compound, space group, theory, result
Ni2TiGa, No. 194, r2SCAN, unscreened plasma energy of free electrons 3.34 eV; least unscreened plasma energy over polarisations 2.20 eV; lowest plasmon 15.27 eV; interband onset 0.45 eV; sunlight absorbed by an opaque piece 45 %; daylight through a 10 nm film 23 %
Ba10Al3Ge7, P63/mcm, r2SCAN, hydrostatic bulk modulus 31.3 GPa
NiGeF6, P-31c, r2SCAN+U shifted to the HSE06 gap, onset of direct absorption at 1 per μm 6.51 eV; calculated onset above band gap 0.17 eV; onset of direct absorption at 10 per μm 7.81 eV; direct absorption at 589 nm 0.00 per μm; efficiency of an ideal solar cell 0.5 μm thick by direct absorption 0.0 %
AlVO3, No. 2, r2SCAN+U, bulk modulus 239 GPa